Computed values

DFT (r2SCAN) predicts that the 180° domain wall on the (11-20) plane in wurtzite GaN ((11-20) armchair IDB, εxx = εyy = +2% with z ∥ c) (remark: not checked against measurements) has a σDW of 330.8 mJ/m², a DW migration barrier (whole wall, one step) of 274.3 mJ/m² and a polarization change across the domain wall of 252.7 μC cm⁻².

HSE06 on r²SCAN+rVV10 geometries gives the 180° domain wall on the (10-10) plane in wurtzite AlN (m-plane IDB*, -1% basal-plane biaxial strain) (remark: not checked against measurements) a σDW of 259.8 mJ/m² and a DW migration barrier (whole wall, one step) of 588.2 mJ/m².

HSE06 on r²SCAN+rVV10 geometries gives the 180° domain wall on (010) in polar orthorhombic (Pca21) HfO2 (with the tetragonal pattern kept and the polar layers in register, strained across the polar axis by 0% along a and +3% along b) (remark: not checked against measurements) a σDW of 298 mJ/m².

HSE06 on r²SCAN+rVV10 geometries gives the 180° domain wall on (010) in polar orthorhombic (Pca21) ZrO2 (wall model: tetragonal pattern reversed, polar layers in register (local Pbca symmetry), ε_biaxial = +1% across the polar axis) (remark: not checked against measurements) a σDW of 25.3 mJ/m² and an areal energy barrier for the whole domain wall to move by one step, oxygen not leaving its cation tetrahedron of 494.7 mJ/m².

DFT (r2SCAN) predicts that the 180° domain wall on the (21-30) plane in wurtzite ZnO (kinked IDB*, kink spacing 2½ cells, migrating by kink motion, +4% biaxial strain perpendicular to the polar axis) (remark: not checked against measurements) has a σDW of 137.1 mJ/m², a DW migration barrier (whole wall, one step) of 44.3 mJ/m² and a polarization change across the domain wall of 135.1 μC cm⁻².

DFT (r2SCAN) predicts that the 180° domain wall on (010) in polar orthorhombic (Pca21) Hf0.5Zr0.5O2 (with the tetragonal pattern reversed and the polar layers shifted by half a cell, cations ordered in planes that alternate along c, at +2% biaxial strain across the polar axis) (remark: not checked against measurements; the cell's two walls differ) has a σDW of 333.8 mJ/m² and an areal energy barrier for the whole domain wall to move by one step, oxygen not leaving its cation tetrahedron of 167.6 mJ/m².

r²SCAN+rVV10 predicts that the 180° domain wall on (110) in polar orthorhombic (Pca21) Zr0.75Hf0.25O2 (with the tetragonal pattern kept and the polar layers in register, cations ordered with one Hf in each 12-atom cell) (remark: not checked against measurements; the cell's two walls differ) has a σDW of 314.2 mJ/m², an areal energy barrier for the whole domain wall to move by one step, oxygen not leaving its cation tetrahedron of 52.9 mJ/m² and a critical electric field for barrier-free sideways motion of the whole domain boundary at 0 K, with no O leaving its cation tetrahedron of 3.2 MV/cm.